At the r2SCAN+rVV10 level, Imma Zn₂SnO₄(001) [spinel (100)] covered by I4/mmm Bi₂O₂Se(101) shows an ideal work of separation (W_sep) of 1.09 J/m2, a shortest distance across the interface of 1.88 Å and an interface dipole barrier of -0.61 eV. At the r2SCAN+rVV10 level, Cmcm Hf₃AlN(001) covered by P6₃/mmc Pm(0001) shows an ideal work of separation (W_sep) of 2.67 J/m2, a shortest distance across the interface of 2.98 Å and a contact potential across the interface of -0.63 eV. According to DFT-r2SCAN, Re₃B on a SiGe(100) substrate has an interfacial energy per unit area (γ_int) of 1.33 J/m2. According to DFT-r2SCAN, Si₀.₅Ge₀.₅ on (001) Si with Mg substitution for either Ge or Si at the interface (sheet concentration of 1.69×10¹⁴ atoms/cm²) (remark: the alloy is an ordered stand-in) has a site energy when replacing silicon in the second atomic layer of Si₀.₅Ge₀.₅, with the main interface site taken as zero of 0.00 eV, an energy for Ge-site substitution in the Si₀.₅Ge₀.₅ interior with respect to the main interfacial site of 0.06 eV and an energy for Si-site substitution in the Si₀.₅Ge₀.₅ interior with respect to the main interfacial site of -0.06 eV. At the r2SCAN+rVV10 with HSE06 band edges level, a Mg(10-10) contact to 1L-WSSe (S side down) (remark: this method failed a lab check: a barrier's change between two contacts, against spectra) shows an n-type SBH of 0.297 eV and a p-type SBH of 1.633 eV. According to r2SCAN+rVV10 with HSE06 band edges, an AuAl₂(111) contact to 1L-GeSe (remark: the sheet didn't stay whole; this method failed a lab check: a barrier's change between two contacts, against spectra) has an n-type SBH of 0.923 eV and a p-type SBH of 0.947 eV. According to r2SCAN+rVV10, Rh(111) on Ti-ended Ti3SiC2(0001) (312 MAX structure) has an interfacial distance of 2.17 Å. At the r2SCAN+rVV10 level, P2₁2₁2₁ BaGeO₃(001) covered by Fdd2 PdF₄(010) shows an ideal work of separation (W_sep) of 0.86 J/m2, a shortest distance across the interface of 2.44 Å and an interface dipole barrier of 4.26 eV. According to DFT-r2SCAN, WB on AlSb(001) has an interfacial energy per unit area (γ_int) of 1.42 J/m2. According to r2SCAN with HSE06 band edges, PdAs₂ on a β-Ga₂O₃(100) substrate (remark: this method failed its lab check) has an n-type SBH of 1.06 eV and a p-type SBH of 3.12 eV. At the r2SCAN+rVV10 with HSE06 band edges level, the R3m InSe(0001)/P-4m2 AlInP₂(100) [zincblende (110)] interface shows a barrier height for holes going from InSe to AlInP₂ of 0.05 eV and a barrier height for electrons going from AlInP₂ to InSe of -1.01 eV. According to r2SCAN+rVV10, Fd-3m Ge(110) covered by F-43m CuBr(110) has an ideal work of adhesion of 1.00 J/m2, a minimum film–substrate interatomic distance of 2.28 Å and an interface dipole potential step of 0.01 eV. At the r2SCAN with HSE06 band edges level, HfGe on a CdTe(001) substrate (remark: this method failed its lab check) shows an n-type SBH of 0.64 eV and a p-type SBH of 0.61 eV. According to r2SCAN+rVV10, F-43m CuCl(110) on F-43m SiGe(110) has an ideal work of adhesion of 1.06 J/m2, a minimum film–substrate interatomic distance of 2.28 Å and an interface dipole potential step of -1.47 eV. According to r2SCAN+rVV10, P-4m2 InGaP₂(112) [zincblende (110)] covered by I-42d CdGeAs₂(110) has an ideal work of adhesion of 1.52 J/m2, a minimum film–substrate interatomic distance of 2.37 Å and an interface dipole potential step of -0.10 eV. At the r2SCAN+rVV10 level, Pnma YCrO3(100) on F-43m InP(110) shows an ideal work of separation (W_sep) of 0.77 J/m2, a shortest distance across the interface of 1.67 Å and an interface dipole barrier of 0.00 eV.